First-principles data

crystal  symmetry  case  method  remark  result  expt.
Pb9Cd3SeS5Te6  Cm  -  PET-OMAD-S (machine-learned potential)  -  cell volume per atom 28.0 Å³ per atom  -
gamma-AlH3  -  Ge_{Al} center (site 2 of 2), 8.33% Ge doping  DFT-PBEsol  -  lattice parameter a 5.430 Å; lattice parameter b 7.391 Å; cell parameter along the c axis 5.817 Å; mean dopant–neighbour distance over the 6 closest atoms 1.760 Å; atomic volume change ΔΩ/Ω0 2.003 %  -
Zn5S3Se2  R3m  (11-20) surface, 7.9 Å film  PET-OMat-S (machine-learned potential)  -  γ_surf 0.32 J m-2  -
SnGe4C5  F222, #22  -  DFT-HSE06  -  theoretical energy gap 2.19 eV  -
Cd2Hg2S3Se  R3m  In substituting for Hg (next to 3 S and 1 Se), 1 in 8  DFT-PBE  -  substitution energy E_sub -0.62 eV  -
Hg2Ba4CoCuO8  I4/mmm, #139  -  DFT-PBEsol  -  calculated density 6.970 g cm⁻³; mean nearest-neighbor separation 2.136 Å; lattice parameter a 5.436 Å; cell parameter along the c axis 19.37 Å; average distance between Cu and its 4 nearest neighbours 1.992 Å; average distance between Co and its 4 nearest neighbours 1.852 Å  -
(0 1 0) Ge2STe surface  Cm, #8  film thickness 6.0 Å  MACE-MPA-0 (machine-learned potential)  -  γ_surf 0.28 J m-2  -
NbSe2  P63/mmc, #194  freestanding sheet, 3-layer stack  PBE+D3(BJ)  -  energy of cleavage 0.58 J m-2  -
(1 1 0) B1 LiCl surface  -  film thickness 10.7 Å  DFT-r2SCAN  -  γ_surf 0.39 J m-2  -
Hf2CN  R-3m, #166  neutral V_{Hf} center (next to 6 C), relative to the pure elements, supercell of 32 atoms  DFT-r2SCAN  doubtful: it includes the strain energy of another functional's geometry  formation energy E_f 7.29 eV  -
CdSiBi2  I-42d, #122  -  SevenNet-0 (machine-learned potential)  -  formation energy from the elements 0.31 eV per atom  -
Bi2O2Te  I4/mmm  (101) surface, 11.5 Å film  PBE+D4  -  IP 4.02 eV  -
(1 0 0) TaNbP2 surface  Imm2, #44  film thickness 6.7 Å  DFT-PBE  -  mean nearest-neighbor separation 2.465 Å; slab thickness between the outermost nuclei 5.277 Å; smallest interatomic separation 2.396 Å  -
Ti2N2O  Cmc21, #36  -  DFT-PBE  doubtful  directionally averaged hole effective mass (harmonic mean) 1.800 mₑ  -
orthorhombic PdS2  Pbca, #61  neutral S_{Pd} center, supercell of 24 atoms  rev-vdW-DF2  -  DOS near EF (about ±0.4 eV) 0.174 states/eV per atom  -
wurtzite AlSb  P63mc  (11-20) surface, 10.9 Å film  PBEsol+D3(BJ)  -  E_vac − E_CBM 3.97 eV  AlSb (zincblende, F-43m): electron affinity = 3.64 eV (298 K)